Calculated properties

[r2SCAN+U, with Eu²⁺ and U = 5 eV] Sr3EuO4 (space group Pm-3m): lowest-lying empty 4f level position calculated with r2SCAN + Hubbard U = 12.5 eV, uppermost filled 4f level position calculated with r2SCAN + Hubbard U = 1.9 eV
[r2SCAN] LaZnGa (space group Pnma): ΔHf = -0.62 eV per atom